Calculated properties

Formula & Case & Theory & Remark & Result \\
\hline
OH-terminated m-HfO$_{2}$(-111) (terminal OH: 2.3 nm⁻², bridging OH: 2.3 nm⁻²) & C atom (in C10H24MoN3; bonded to N and 3 C; C-N 1.49 Å, C-C 1.53 to 1.54 Å) of the adsorbed product of the step O-H* + Mo(NtBu)2(NMe2)2 → O-Mo(NtBu)2(NMe2)* + HNMe2, at a coverage of 0.76/nm² & r²SCAN ΔSCF on r²SCAN+rVV10 geometries & its lab check passed, but had no case like this; the product may have lower forms & C 1s binding energy (referenced to the vacuum level of the adsorbate-free surface, calibrated to one measured line) 290.65 eV \\
interstitial N$_{2}$ molecule in InGaZnO$_{4}$ (amorphous, low density, 5.24 g/cm³) & adjacent to a void, where the 0 charge state is an intact N$_{2}$ molecule with one N coordinated to no cation and the other to In at 2.61 Å, E$_{F}$ at the conduction band edge, with respect to gaseous N$_{2}$ & HISS & a learned potential made the glass; not checked against measurements; without dispersion; one site in one model & energy of formation for charge state 0 0.08 eV \\
amorphous SiO$_{2}$ surface with 4.1 OH groups per nm² & band of the symmetric C-H stretch of CH2 bonded to C and N (one mode per cell) at the reacting site after the step O-H* + O-Hf(NEtMe)3* → (O)2Hf(NEtMe)2* + HNEtMe (earlier: Hf(NEtMe)4 binds at O-H and loses NEtMe as HNEtMe), cell area 1.5 nm² & r²SCAN+rVV10 & not checked against measurements; one small patch, and a learned potential made the glass; the product may have lower forms & infrared intensity per cell for polarization perpendicular to the surface 18 km/mol \\
CCCO adsorbed on Rh(211) & - & RPBE//rev-vdW-DF2 & the same calculation in rev-vdW-DF2 missed its lab check & formation energy relative to CH$_{4}$(g), H$_{2}$O(g) and H$_{2}$(g) 4.82 eV \\